DFT results

crystal, space group, functional, bulk modulus [GPa]
monoclinic Bi4B6O15, C2/c, DFT (r2SCAN), 135